DFT results

When the reaction Ru(C6H6)(chd)* → Ru(chd)* + C6H6* on Ru(0001) precovered with 1.3 chd per nm² (1.59 nm² cell, chd: 1,3-cyclohexadiene) is calculated with rev-vdW-DF2 (remark: this method missed its lab check on clean surfaces' barriers; the search may have missed a lower arrangement of the layer; the path may rise further; any barrier to entering the layer is left out; only an estimate, as no saddle converged), the transition-state energy relative to the gas-phase reactant is -0.29 eV.
We ran RPBE//rev-vdW-DF2 on the reaction SiCl3F* → SiCl2F* + Cl* on Si-terminated TaSi2(10-12) and found that its transition-state energy relative to the gas-phase reactant is 0.97 eV.
We ran r2SCAN+rVV10//rev-vdW-DF2 on SiH4* → SiH3* + H* on Mo(110) precovered with 6.2 Br/nm² (supercell area of 1.12 nm²) (remark: the same calculation in rev-vdW-DF2 missed its lab check on clean surfaces' barriers) and found that its transition-state energy relative to the gas-phase reactant is -1.45 eV.
When the reaction Ir(acac)(CO)2* → Ir(acac)(CO)* + CO* on Ir(111) precovered with 6.2 CH3 per nm² (1.61 nm² cell, acac: acetylacetonate) is calculated with RPBE//rev-vdW-DF2, the transition-state energy relative to the gas-phase reactant is 1.50 eV and the transition-state destabilization relative to the clean surface, both energies referenced to the gas (positive = less stable) is 1.68 eV.
When the reaction SiH2Cl2* → SiH2Cl* + Cl* on Si-terminated C54-TiSi2(111) precovered with 10.3 Cl per nm² (supercell area of 1.36 nm²) is calculated with RPBE//rev-vdW-DF2 (remark: the layer has a lower arrangement that the search missed; the surface itself rearranges; counts from the reactant's rearranged layer; may include a further rebuilding of the surface; only an estimate, as no saddle converged), the transition-state energy relative to the gas-phase reactant is 4.27 eV.
We ran RPBE//rev-vdW-DF2 on SiBr2I2(a) → SiBrI2(a) + Br(a) on the Si-terminated (112) face of the tetragonal polymorph of WSi2 and found that its transition-state energy relative to the gas-phase reactant is 0.09 eV.
When CH3CH2OH* → CH2CH2OH* + H* on Rh(111) precovered with 6.0 Cl/nm² (supercell area of 1.01 nm²) is calculated with r2SCAN+rVV10//rev-vdW-DF2 (remark: the same calculation in rev-vdW-DF2 missed its lab check on clean surfaces' barriers; any barrier to entering the layer is left out; the slab's lower magnetic state isn't used), the transition-state energy relative to the gas-phase reactant is -0.23 eV.
When acac ligand loss from Al(CH3CH(CH2)CH3)2(acac)* to give Al(CH3CH(CH2)CH3)2* and acac* on the Al/Sc termination of Al3Sc(111) (acac: acetylacetonate) is calculated with RPBE//rev-vdW-DF2 (remark: DFT didn't follow the whole path), the transition-state energy relative to the gas-phase reactant is 1.32 eV.